Calculated properties

Y₂W₃O₁₂ [C2/c, no. 15], temperature: 300 | Boltzmann equation in r2SCAN | mean relative phonon linewidth at 300 K (r2SCAN): 2.9 % | off-diagonal share of the lattice thermal conductivity at 300 K from r2SCAN Boltzmann transport: 26.59 %
KTlAl₂O₄ [Pbca, no. 61], temperature: 300 | Boltzmann equation in r2SCAN | mean relative phonon linewidth at 300 K (r2SCAN): 6.9 % | wave-like tunneling fraction of the lattice thermal conductivity at 300 K calculated with r2SCAN: 62 %
NaTaW₂Si₆N₁₂ [P6₃/mcm, no. 193], temperature: 300 | Boltzmann equation in r2SCAN | mean relative phonon linewidth at 300 K (r2SCAN): 0.4 % | off-diagonal share of the lattice thermal conductivity at 300 K from r2SCAN Boltzmann transport: 1.77 %
BaSr3Cu2O6 [Pmm2], temperature: 300 | Boltzmann equation in r2SCAN | mean relative phonon linewidth at 300 K (r2SCAN): 2.8 % | off-diagonal share of the lattice thermal conductivity at 300 K from r2SCAN Boltzmann transport: 6.34 %
Mn₃Ta₂O₈ [I4₁/a, no. 88], temperature: 300 | Boltzmann equation in r2SCAN | mean relative phonon linewidth at 300 K (r2SCAN): 17.1 %
RbMoF₄ [P2₁/c, no. 14], temperature: 300 | Boltzmann equation in r2SCAN | mean relative phonon linewidth at 300 K (r2SCAN): 6.5 % | wave-like tunneling fraction of the lattice thermal conductivity at 300 K calculated with r2SCAN: 58 %
Li₂V₃Se₄ [P3̄m1, no. 164], temperature: 300 | Boltzmann equation in r2SCAN | mean relative phonon linewidth at 300 K (r2SCAN): 1.0 % | off-diagonal share of the lattice thermal conductivity at 300 K from r2SCAN Boltzmann transport: 1.90 %
Na2In2Mo9Se11 [C2/c], temperature: 300 | Boltzmann equation in r2SCAN | mean relative phonon linewidth at 300 K (r2SCAN): 3.4 % | wave-like tunneling fraction of the lattice thermal conductivity at 300 K calculated with r2SCAN: 37 %
Nd4NiSi3O13 [P63], temperature: 300 | Boltzmann equation in r2SCAN | mean relative phonon linewidth at 300 K (r2SCAN): 5.9 % | wave-like tunneling fraction of the lattice thermal conductivity at 300 K calculated with r2SCAN: 50 %
Cs₃AlCH₂Te₂ [Pbca, no. 61], temperature: 300 | Boltzmann equation in r2SCAN | mean relative phonon linewidth at 300 K (r2SCAN): 15.4 %
AgScV₂Te₄ [P2₁/m, no. 11], temperature: 300 | Boltzmann equation in r2SCAN | mean relative phonon linewidth at 300 K (r2SCAN): 4.9 % | wave-like tunneling fraction of the lattice thermal conductivity at 300 K calculated with r2SCAN: 25 %
ZnWN₂ [P3m1, no. 156], temperature: 300 | Boltzmann equation in r2SCAN | mean relative phonon linewidth at 300 K (r2SCAN): 1.4 % | off-diagonal share of the lattice thermal conductivity at 300 K from r2SCAN Boltzmann transport: 1.31 %
Ca₅Fe₂N₄ [P4/ncc, no. 130], temperature: 300 | Boltzmann equation in r2SCAN | mean relative phonon linewidth at 300 K (r2SCAN): 2.5 % | wave-like tunneling fraction of the lattice thermal conductivity at 300 K calculated with r2SCAN: 14 %
Na₂CaTi₃W₃FeCo₅As₉ [Cm, no. 8], temperature: 300 | Boltzmann equation in r2SCAN | mean relative phonon linewidth at 300 K (r2SCAN): 0.7 % | off-diagonal share of the lattice thermal conductivity at 300 K from r2SCAN Boltzmann transport: 5.28 %
EuTa₂WS₆ [Amm2, no. 38], temperature: 300 | Boltzmann equation in r2SCAN | mean relative phonon linewidth at 300 K (r2SCAN): 0.5 % | off-diagonal share of the lattice thermal conductivity at 300 K from r2SCAN Boltzmann transport: 1.25 %
K₇NaSn₂Ge₆ [Pa3̄, no. 205], temperature: 300 | Boltzmann equation in r2SCAN | mean relative phonon linewidth at 300 K (r2SCAN): 16.2 %
Cs₂HgSnSe₂S₂ [C2/c, no. 15], temperature: 300 | Boltzmann equation in r2SCAN | mean relative phonon linewidth at 300 K (r2SCAN): 12.3 %
ZnTcO3 [R3c], temperature: 300 | Boltzmann equation in r2SCAN | mean relative phonon linewidth at 300 K (r2SCAN): 3.1 % | off-diagonal share of the lattice thermal conductivity at 300 K from r2SCAN Boltzmann transport: 9.86 %
MgIn₂P₁₂N₂₂ [Pm, no. 6], temperature: 300 | Boltzmann equation in r2SCAN | mean relative phonon linewidth at 300 K (r2SCAN): 0.6 % | off-diagonal share of the lattice thermal conductivity at 300 K from r2SCAN Boltzmann transport: 1.52 %
BaMn₂As₂ [I4/mmm, no. 139] | Boltzmann equation in r2SCAN | mean relative phonon linewidth at 300 K (r2SCAN): 1.2 %
BaYbMg3F10 [P21/c], temperature: 300 | Boltzmann equation in r2SCAN | mean relative phonon linewidth at 300 K (r2SCAN): 8.1 %
Ba₇Ru₂O₁₂ [P2₁2₁2, no. 18], temperature: 300 | Boltzmann equation in r2SCAN | mean relative phonon linewidth at 300 K (r2SCAN): 2.8 % | wave-like tunneling fraction of the lattice thermal conductivity at 300 K calculated with r2SCAN: 25 %
MnF₂ [Pa3̄, no. 205], temperature: 300 | Boltzmann equation in r2SCAN | mean relative phonon linewidth at 300 K (r2SCAN): 5.1 % | wave-like tunneling fraction of the lattice thermal conductivity at 300 K calculated with r2SCAN: 19 %
Tl₂Ag₂Mo₉Se₁₁ [C2/c, no. 15], temperature: 300 | Boltzmann equation in r2SCAN | mean relative phonon linewidth at 300 K (r2SCAN): 5.2 % | wave-like tunneling fraction of the lattice thermal conductivity at 300 K calculated with r2SCAN: 57 %
BaMnO₃ [Pnma, no. 62], temperature: 300 | Boltzmann equation in r2SCAN | mean relative phonon linewidth at 300 K (r2SCAN): 2.0 % | off-diagonal share of the lattice thermal conductivity at 300 K from r2SCAN Boltzmann transport: 4.09 %